First-principles data

| formula | space group | system | method | remark | result | experiment |
|---|---|---|---|---|---|---|
| L12 LuGa₃(1 1 1) surface | - | 4.8 Å slab | r²SCAN | doubtful | average DOS within approximately ±0.2 eV of the Fermi level 0.543 states/eV per atom | - |
| Ge(0 0 1) surface | Cmcm | H-terminated 19.8 Å slab | r²SCAN | - | electron affinity 3.8 eV | - |
| RuPd₂NiGe₂(0 0 1) surface | P4̄m2 | 6.5 Å slab | GGA-PBE | - | E_vac − E_F 4.7 eV | - |
| Ba₃CaRu₂O₉ | P3̄m1 | neutral missing barium atom (site 2 of 2), 30-atom supercell, referenced to the pure elements | AM05 | doubtful: it includes the strain energy of another functional's geometry | defect formation enthalpy ΔH_f 6.4 eV | - |
| Mg₂Zn₅O₇ | R3m | - | r²SCAN | - | length of lattice vector a 3.223 Å; lattice constant c 55.16 Å | - |
| HgMgZn₂S₂Se₂ | P1 | - | PET-OMat-S+D3(BJ) (machine-learned potential) | - | bulk elastic modulus 60 GPa | - |
| Nb(1 1 1) surface | - | 13.2 Å slab | GGA-PBEsol | - | average nearest-neighbor distance 2.716 Å; geometric slab thickness excluding atomic radii 11.61 Å; shortest interatomic contact 2.559 Å | - |
| TaMo | - | thin film exposing the (010) face, ~14 Å thick ({110} of the parent cubic lattice), outermost Ta replaced by Ti | GGA-PBE | - | E_vac − E_F 4.4 eV | - |
| InAl₅PAs₅ | Cm | neutral antisite indium on the aluminum sublattice (site 3 of 5), simulation box of 36 atoms | r²SCAN | - | mean outward NN displacement Δr around the defect 0.141 Å; displacement d_max of the most displaced host atom 0.147 Å | - |
| InSbSeTe₂ | R3m | - | r2SCAN+D3(BJ) | - | length of lattice vector a 4.208 Å; lattice constant c 29.54 Å | - |
| SO₆I₂ | C2/c | atomically thin sheet, thickness 1 layer | PET-OMat-S+D3(BJ) (machine-learned potential) | - | cleaving energy 0.2 J/m² | - |
| Janus SnSSe | P3m1 | atomically thin sheet, 3-layer slab | PET-OMat-S+D3(BJ) (machine-learned potential) | - | cleaving energy 0.4 J/m² | - |
| β-Si₃N₄(0001) surface | P6₃/m | 5.8 Å slab | AM05 | - | IP 6.0 eV | - |
| In₃Al₂P₅(112̄0) surface | R3m | 4.0 Å slab | GGA-PBEsol | - | surface energy 0.6 J/m² | - |
| rocksalt HfN | Fm3̄m | - | SevenNet-0 (machine-learned potential) | - | bulk elastic modulus 280 GPa | bulk modulus = 306 GPa (rock salt, from single-crystal elastic constants) |
| A15 Nb3Ge | Pm-3n | Bi substituting for Ge, 25% Bi | AM05 | doubtful | average DOS within approximately ±0.4 eV of the Fermi level 0.899 states/eV per atom | - |